Calculations on the ligand transfer F* + TiCl4 → Cl* + TiFCl3, which hands Cl to a top Al atom (originally bonded to 5 F) on (11-20) face of alpha-AlF3 (simulation cell with a 1.39 nm² cross-section parallel to the surface) with RPBE//r²SCAN+rVV10 (remark: r2SCAN+rVV10 missed its lab check on barriers; a higher saddle may lie on the way; a lower path may exist; a more strongly bound state lies off this path) yield an overall barrier height with desorption, max(E_j − E_i) for state j after state i of 0.75 eV.
Calculations on near-surface diffusion of atomic H into the Pd(111) slab (H_ads → H_sub for the weakest-bound of 6 adatoms per cell (10.1 atoms nm⁻²), minimum-energy sites, subsurface site taken within the first 2.15 Å, coadsorbates staying on the surface) with r²SCAN+rVV10 on rescaled rev-vdW-DF2 geometries (remark: not checked against measurements) yield an overall ΔE‡ (no ZPE correction) of 0.45 eV.
Calculations on the ligand transfer F* + Si(CH3)4 → CH3* + SiF(CH3)3, which hands CH3 to the added Ga atom (originally bonded to 6 F) on GaF3(01-12) + 1 GaF3 unit (simulation cell with a 2.01 nm² cross-section parallel to the surface) with ωB97M-V//r²SCAN+rVV10 (remark: r2SCAN+rVV10 missed its lab check on barriers; a higher saddle may lie on the way; a surface atom is also pulled from its site; the barrier may be largely the molecule's release from another site; the product has a lower form; the saddle covers only part of the step; the saddle may be that of another motion) yield an overall barrier height with desorption, max(E_j − E_i) for state j after state i of 1.41 eV.
Calculations on the etch step *Al + *OH + HCl(g) + H2O(g) → *Al-Cl + H2O(g) + H2O(g) (HCl turning OH into H2O, with H2O as the proton's relay) on AlN(0001) with 3 OH + 1 H2O per four top-layer Al atoms, one on each (computational cell spanning 1.00 nm² in the surface plane) with RPBE//r²SCAN+rVV10 (remark: not checked against measurements; a better way to the gas may need less; a higher saddle may lie on the way; a lower path may exist; other bonds change too; the polar slab has an unscreened field; the saddle covers only a later part of the step; the surface is metastable, as it has a lower form) yield an overall barrier height (greatest energy of any state above any preceding one, desorption steps included) of 2.59 eV.
Calculations on outward migration of atomic sulfur at the silicon-terminated (111) surface of NiSi2 (2.0 S atoms/nm², from the most stable subsurface site within 2.58 Å of the surface to the most stable surface site) with r²SCAN+rVV10 on rescaled rev-vdW-DF2 geometries (remark: not checked against measurements; a host atom moved far off its site; metastable, as a structure with a displaced host atom lies lower; the saddle leads to a state with a displaced host atom) yield an overall ΔE‡ (no ZPE correction) of 0.12 eV.
With rev-vdW-DF2//r²SCAN+rVV10, we obtain for the ligand transfer F* + Al(CH3)3 → CH3* + AlF(CH3)2, which hands CH3 to a top Hf atom (originally bonded to 5 F and 3 O) on surface-fluorinated monoclinic HfO2(-111) (F coverage: 18.3 atoms/nm²) (simulation cell with a 1.31 nm² cross-section parallel to the surface) (remark: r2SCAN+rVV10 missed its lab check on barriers; a higher saddle may lie on the way; a more strongly bound state lies off this path; the starting site has a lower form; the surface is metastable, as it has a lower form) an overall barrier height with desorption, max(E_j − E_i) for state j after state i of 1.41 eV.
With RPBE//r²SCAN+rVV10, we obtain for the reaction O-H* + GaBr3 → O-GaBr2* + HBr (first ligand exchange) on hydroxylated β-Ga2O3 substrate, (010) face, OH site density 5.8 nm^-2 (terminal) and 5.8 nm^-2 (bridging) (cell cross-section 1.37 nm² parallel to the surface) (remark: r2SCAN+rVV10 missed its lab check on barriers; a lower path may exist; the path ends above the lowest product, and the step's own rise may be far lower; the saddle may be that of another motion) an overall kinetic barrier for reaction and desorption (largest cumulative climb between any state and a later one) of 0.75 eV.
Calculations on the reaction GeH3(g) + H* → GeH4(g) (abstraction by a radical) at a surface Sn atom next to Ge on Ge(001) surface with a 2×1 surface unit cell and H termination (cell cross-section 2.56 nm² parallel to the surface) with rev-vdW-DF2//r²SCAN+rVV10 (remark: r2SCAN+rVV10 missed its lab check on barriers; no saddle was found) yield an overall kinetic barrier for reaction and desorption (largest cumulative climb between any state and a later one) of 0.14 eV.
With ωB97M-V//r²SCAN+rVV10, we obtain for the reaction O-H* + TiCl4 → O-TiCl3* + HCl (first ligand exchange) on α-phase Al2O3(0001) surface after hydroxylation, with an areal density of bridging OH of 15.3 nm⁻² (cell cross-section 1.37 nm² parallel to the surface) (remark: r2SCAN+rVV10 missed its lab check on barriers; the path ends above the lowest product, and the step's own rise may be far lower) an overall kinetic barrier for reaction and desorption (largest cumulative climb between any state and a later one) of 1.08 eV.
With r²SCAN+rVV10, we obtain for the ligand transfer F* + Sn(CH3)4 → CH3* + SnF(CH3)3, which hands CH3 to a top Hf atom (originally bonded to 6 F) on HfF4(100) (simulation cell with a 1.52 nm² cross-section parallel to the surface) (remark: this method missed its lab check on barriers; a more strongly bound state lies off this path) an overall barrier height with desorption, max(E_j − E_i) for state j after state i of 1.82 eV.
Calculations on the etch step *Ni + *Br → NiBr(g) (the Ni is an adatom, and takes Br from the terrace) on NiAl(110) with 1.1 Br per nm² on the terrace (simulation cell with a 0.92 nm² cross-section parallel to the surface) with r²SCAN+rVV10 (remark: not checked against measurements; another form of the site takes a further ligand with no barrier; the open-shell product is less sure) yield an overall barrier height with desorption, max(E_j − E_i) for state j after state i of 3.54 eV.
With RPBE//r²SCAN+rVV10, we obtain for the ligand transfer Cl* + Si(CH3)3(NMe2) → NMe2* + SiCl(CH3)3, which hands NMe2 to a top Mg atom (originally bonded to 5 Cl) on MgCl2(10-14) (simulation cell with a 1.56 nm² cross-section parallel to the surface) (remark: r2SCAN+rVV10 missed its lab check on barriers; includes a rearrangement after desorption) an overall barrier height with desorption, max(E_j − E_i) for state j after state i of 2.29 eV.